cyclo[C(C(C)(CH3))CHCHC(CH2)CHCH] adsorbed on Ru(0001) by RPBE//rev-vdW-DF2 (remark: the same calculation in rev-vdW-DF2 missed its lab check) → formation energy (against CH4(g) and H2(g)) 10.99 eV
clean tungsten (110) surface, reaction Hf(NMe2)4 → C8H23HfN4* + H* (by C-H scission; Hf(NMe2)4 = tetrakis(dimethylamido)hafnium) at a full inhibitor layer of 1-hexyne (bound by BuCCH → C6H9* + ½ H2; 5.4 per nm²), less one molecule per cell,, 1.48 nm² cell by r²SCAN+rVV10 (remark: not checked against measurements) → transition-state energy (relative to the separated reactants) 1.00 eV, activation barrier (from the adsorbed state) 1.58 eV, shift of the transition-state energy by the inhibitor (inhibited less uninhibited surface, each at its best site) 4.62 eV
nitrided SiO2/4H-SiC(11-20), Si vacancy with added 4 H (charge 0; 1.9 Å into the 4H-SiC from the interface; nearest its centre are H at 1.0 Å, H at 1.0 Å and H at 1.2 Å) in a stack by PBEsol on HSE06 geometries (remark: atoms' shifts narrowly missed their lab check; one small model of the interface) → initial-state N 1s binding-energy shift caused by the defect (one atom 1.8 Å from the defect's centre) -0.01 eV, initial-state C 1s binding-energy shift caused by the defect (one atom 2.0 Å from the defect's centre) -0.32 eV, initial-state C 1s binding-energy shift caused by the defect (one atom 2.1 Å from the defect's centre) -0.35 eV, initial-state C 1s binding-energy shift caused by the defect (one atom 2.3 Å from the defect's centre) -0.26 eV, initial-state Si 2p binding-energy shift caused by the defect (mean over 2 atoms 2.9 Å from the defect's centre) -0.06 eV, initial-state Si 2p binding-energy shift caused by the defect (one atom 3.0 Å from the defect's centre) -0.05 eV
amorphous oxide of In and Zn in the atomic ratio 1:5, Zn atom (bonded to 5 O; 3.52 Å from the defect) at an O vacancy (charge +2; the missing O was bonded to 3 In and 2 Zn; nearest metals In at 2.5 Å, In at 2.5 Å, Zn at 2.5 Å, In at 2.6 Å and Zn at 2.7 Å) by LAK on r²SCAN geometries (remark: such values missed their lab check; a learned potential made the glass; the sign means little, as η is near 1) → quadrupole coupling C_Q of ⁶⁷Zn -9.7 MHz
an isolated pair of neutral Mg and Kr atoms, lowest electronic state found, spin-unrestricted by scalar-relativistic CCSD(T) (remark: unlike r2SCAN's) → net number of unpaired spins (0.7 Å apart) 0.00
AlN (wurtzite), B content 8.33% of cation sites, stress-free, one quasi-random Al44B4N48 cell, lowest unconstrained path found for polarization reversal in 48 formula units by DFT (r2SCAN) (remark: not checked against measurements) → switching barrier 81.2 meV per formula unit
F/NH-terminated a-Si3N4 (4.3 F/nm², 4.3 NH/nm²), etch step (*N)SiF3 + F2(g) → *NF + SiF4(g) (F2 breaking the last Si-N back bond; once the site has reacted with 2 HF), at the Si that starts bonded to F at 1.57, F at 1.58, F at 1.58 and N at 1.67 Å, whose 1.67 Å bond breaks, 1.16 nm² cell by r²SCAN+rVV10 (remark: one patch of a glass that a learned potential made; one site of one small amorphous model; the surface is metastable, as it has a lower form) → highest occupied level of the slab (before the step, relative to vacuum) -6.19 eV, lowest unoccupied level of the slab (before the step, relative to vacuum) -1.98 eV
amorphous-phase InGaZnO4, In atom (bonded to 5 O; 2.55 Å from the defect) at interstitial H (charge +1; as a hydroxyl; nearest metals Ga at 2.3 Å, Zn at 2.5 Å, Zn at 2.5 Å, In at 2.6 Å and Zn at 2.7 Å) by HSE06 on r²SCAN geometries (remark: such values missed their lab check, which had only other elements; a learned potential made the glass) → quadrupole coupling C_Q of ¹¹⁵In 197 MHz